First-principles data

1. Fe2Zn3Ge [P63/mmc]: r²SCAN density of states N(E) averaged over approximately E_F ± 0.4 eV 0.389 states/eV per atom, DOS spin polarization near E_F -45.81 %, highest spin magnetic moment among all atomic sites 2.980 Bohr magnetons
2. ordered Al0.5Ga0.5N [P-3m1]: PBEsol CBM effective mass 0.34 m₀
3. copper germanium telluride [Imm2], ε = +1% along [001], all other strain components zero: HSE06 computed bandgap 0.00 eV
4. Nb5C4N [R-3m], at 10 GPa: PBEsol average volume per atom 10.6 Å³ per atom
5. Y2ZnIn [Imm2]: r²SCAN heat of formation -0.43 eV/atom
6. InGa5Te3Se3 [Cm], at 1.5 GPa: r2SCAN+D3(BJ) cell length a 16.56 Å, length of lattice vector b 3.937 Å, c-axis length 10.09 Å, ρ 5.579 g/cm3, average distance from each atom to its closest neighbor 2.498 Å, shortest bond length from Te to its first coordination sphere 2.621 Å
7. Ta4TiSSe9 [R3m]: rVV10 heat of formation -0.82 eV/atom
8. In2Al2STe3 [P3m1], +2% biaxial strain in the (0001) plane, other dimensions held: r2SCANh computed bandgap 1.14 eV
9. MnCo2B4 [Immm]: HSE06 (remark: doubtful: it includes the strain energy of another functional's geometry) heat of formation -0.07 eV/atom
10. ordered Sn0.5Ge0.5 [P63mc]: r²SCAN (remark: without LO-TO splitting) highest Γ-point phonon frequency 239 1/cm
11. Zr2Ta2C3 [C2/m], +3% [001]/[010] shear strain: r²SCAN density of states N(E) averaged over approximately E_F ± 0.2 eV 0.282 states/eV per atom, E_strained − E_unstrained 6.377 meV atom⁻¹, σ_shear 4.963 GPa
12. cesium magnesium fluoride [Pm-3m], relaxed from I4/mcm: HSE06 relative total energy (Pm-3m phase taken as zero) 0.00 meV atom⁻¹